* IrPtBa$_{2}$N$_{2}$ (space group Pmmm, No. 47): DFT (r2SCAN) visible light transmittance of a 10 nm film 54 %
* W(110)–lithium niobate-structured LiTaO$_{3}$(11−20) interface: r2SCAN+rVV10 (remark: this method failed a lab check: a work of adhesion's change between two substrates) work of separation W$_{sep}$ 1.93 J/m², work of adhesion (limited to the metal's work of cohesion) 1.93 J/m², contact angle (CA) 120 degrees
* Bi$_{2}$Ni$_{4}$Zr$_{3}$Sb$_{2}$ (space group I-42m, No. 121): GW (G0W0@r2SCAN) calculated electronic band gap 0.70 eV
* RhGeTe3 (space group R-3), Br on Te's site: DD-RSH-CAM (remark: further charges may be stable) transition level (1+/1-) above E$_{v}$ 0.30 eV, transition level (1+/1-) below E$_{c}$ 0.22 eV
* CuNi$_{9}$V$_{2}$ (space group P4/mmm, No. 123): DFT (r2SCAN) Curie point 32 K, magnetic ordering temperature in the mean-field approximation 41 K, Θ$_{CW}$ 41 K
* Cu2ZnSnSe3S (space group P1): DFT (r2SCAN) r.m.s. amplitude of vibration of copper parallel to the a axis at 298 K 0.132 Å, root-mean-square displacement of copper atoms along b at 298 K 0.130 Å, square root of the c-axis mean-square displacement (MSD) of Cu at 298 K 0.130 Å, r.m.s. amplitude of vibration of zinc parallel to the a axis at 298 K 0.115 Å, root-mean-square displacement of zinc atoms along b at 298 K 0.115 Å, square root of the c-axis mean-square displacement (MSD) of Zn at 298 K 0.114 Å
* Ti4CoIr3 (space group I4/mmm): r2SCAN + SOC Ti orbital moment for magnetization along [021] -0.003 μ_B, Co orbital moment for magnetization along [021] 0.049 μ_B
* Y(0001) on KCl(001) (rock salt structure): r2SCAN+rVV10 interfacial distance 3.24 Å
* Fe$_{4}$TeSe$_{3}$ (space group Amm2, No. 38): hybrid DFT (HSE06) calculated minimum vertical gap between the valence and conduction bands 1.91 eV, calculated band gap including spin-orbit coupling 1.88 eV
* Ga$_{2}$CoSr (space group Cmcm, No. 63): r2SCAN + SOC MAE/V 0.15 MJ/m³, magnetocrystalline anisotropy energy 0.075 meV per magnetic atom
* NiSi(111) (Pnma) covered by TiB(001) (Pnma): r2SCAN+rVV10 (remark: the work of separation and contact potential missed their lab checks) work function of TiB minus that of NiSi -1.13 eV
* InEuCsTe$_{3}$ (space group Cmcm, No. 63): r2SCAN+U Néel transition temperature 1.6 K, magnetic ordering temperature in the mean-field approximation 5.9 K, Θ$_{CW}$ -4.1 K
* Ga$_{2}$HgSeS$_{3}$ (space group P1, No. 1): DFT (r2SCAN) Hg-site V$_{zz}$ 7.99 ×10²¹ V/m², asymmetry parameter of the electric field gradient at Hg 0.54, Hg quadrupolar coupling constant C$_{Q}$ (absolute value) 74.8 MHz, highest zero-field quadrupole resonance frequency of the Hg nuclei 39.2 MHz
* Pa$_{2}$CsS$_{5}$ (space group Immm, No. 71): hybrid DFT (HSE06) calculated electronic band gap 0.89 eV
* Bi$_{2}$Al$_{4}$O$_{9}$(001) (Pbam)/Pb$_{2}$ZrTiO$_{6}$(110) (I4mm) [perovskite (100)] stack: r2SCAN+rVV10 with HSE06 band edges (remark: this method missed its lab check) E$_{v}$(Bi$_{2}$Al$_{4}$O$_{9}$) - E$_{v}$(Pb$_{2}$ZrTiO$_{6}$) -0.05 eV, E$_{c}$(Bi$_{2}$Al$_{4}$O$_{9}$) - E$_{c}$(Pb$_{2}$ZrTiO$_{6}$) 0.65 eV
* europium(III) arsenate (space group I4$_{1}$/amd, No. 141): hybrid DFT (HSE06) calculated electronic band gap 3.56 eV
* PtLa$_{2}$Ba (space group R3m, No. 160): DFT (r2SCAN) volume 41.7 Å³ per atom
* AlGa$_{4}$Sb$_{5}$ (space group R3m, No. 160), Sb monovacancy (V$_{\mathrm{Sb}}$), site 3a at 0 0 0.25: DD-RSH-CAM transition level (1+/1-) above E$_{v}$ 0.27 eV, transition level (1+/1-) below E$_{c}$ 0.80 eV, transition level (1-/3-) above E$_{v}$ 0.60 eV, transition level (1-/3-) below E$_{c}$ 0.47 eV
* V$_{2}$NbSr$_{3}$O$_{9}$ (space group P2, No. 3): r2SCAN+U shifted to the HSE06 gap index of refraction at 589 nm 1.40
* UAu$_{2}$Na$_{2}$Te$_{4}$ (space group C2/m, No. 12): r2SCAN+rVV10 mean Bader charge on sodium atoms 0.86 e, mean Bader charge on gold atoms -0.34 e, mean Bader charge on uranium atoms 1.75 e, mean Bader charge on tellurium atoms -0.70 e
* CaMn5O7 (space group P21/m): r2SCAN+U stiffness matrix element C$_{11}$ 215 GPa, stiffness matrix element C$_{12}$ 87.2 GPa, stiffness matrix element C$_{13}$ 82.7 GPa, stiffness matrix element C$_{22}$ 195 GPa, stiffness matrix element C$_{23}$ 100 GPa, stiffness matrix element C$_{33}$ 238 GPa
* CuCs$_{2}$BrCl$_{6}$ (space group I4/mmm, No. 139): r2SCAN+rVV10 shifted to the HSE06 gap index of refraction at 589 nm 1.36
* AuPtRh$_{2}$Sc$_{4}$ (space group R-3m, No. 166): DFT (r2SCAN) Au quadrupolar coupling constant C$_{Q}$ (absolute value) 20.3 MHz, highest zero-field quadrupole resonance frequency of the Au nuclei 10.2 MHz
* ZnO (space group F-43m), electrons: PBEsol on HSE06 bands carrier drift mobility (300 K) 390 cm²/(V s), weighted mobility μ$_{w}$ at 300 K 47 cm²/(V s), carrier diffusion coefficient at 300 K 10 cm²/s, momentum relaxation time at 300 K 56 fs, acoustic-phonon resistivity share ρ$_{ac}$/ρ to the nearest 5% 25, modeled (S²σ)_max at 300 K 5.9 μW/(cm K²)